DFT results

We ran HSE06 on a (11-20) slab of ordered Hg0.5Zn0.5Te (space group R3m) (thickness t = 8.9 Å) and found that its electron affinity χ is 3.68 eV.

We ran PBE+D3(BJ) on an atomically thin sheet of Sn2TiS6 (space group C2/m) (1-layer) and found that its E_f is -0.68 eV/atom.